[a dielectric-dependent hybrid+SOC] interface of BaSnxTi1−xO3 (x = 0.25) with BaTiO3, coherently strained to (001)-oriented BaSn0.25Ti0.75O3 (remark: this method failed a lab check: barrier for electrons): CBO (second layer relative to the first layer) = -0.0146 eV
[r2SCAN+rVV10 with HSE06 band edges] K2SiF6 (110) [Fm-3m]/TiPtSn (110) [F-43m] heterostructure: VBO (film relative to the substrate) = -6.80 eV, CBO (film relative to the substrate) = 2.20 eV